DFT results

1. δ-WN (P-6m2), (11-20) surface, 7.2 Å film: PET-OMat-S (machine-learned potential) surface energy 1.79 J/m^2
2. NaSbSeTe (R3m), (11-20) surface, 4.2 Å film: PBE+D3(BJ) (remark: doubtful: it includes the strain energy of another functional's geometry) surface energy 0.41 J/m^2
3. (11-20)-oriented Al3NPAs surface (P3m1), 3.7 Å thick film: DFT (LDA) (remark: doubtful: it includes the strain energy of another functional's geometry) surface energy 0.44 J/m^2
4. TaRu2Al (P4/mmm), (110) surface, 8.7 Å film: DFT-PBE (remark: doubtful: it includes the strain energy of another functional's geometry) surface energy 2.35 J/m^2
5. (010)-oriented Hg3Cd2ZnS3Te3 surface (Cm), 13.0 Å thick film: PET-OMat-S+D3(BJ) (machine-learned potential) surface energy 0.32 J/m^2
6. (110)-oriented bcc strontium surface, 13.2 Å thick film: SevenNet-l3i5 (machine-learned potential) surface energy 0.14 J/m^2
7. PdNiGe2 (P21/m), (010) surface, 3.6 Å film: DFT-PBE surface energy 0.98 J/m^2
8. orthorhombic MgSiN2 (Pna21), (010) surface, 9.7 Å film: PET-OMat-S+D3(BJ) (machine-learned potential) surface energy 2.44 J/m^2